{"formula": "BaCl3", "sg": "P63/mmc", "xc": "r2SCAN+rVV10", "average volume per atom [Å³ per atom]": 25.8}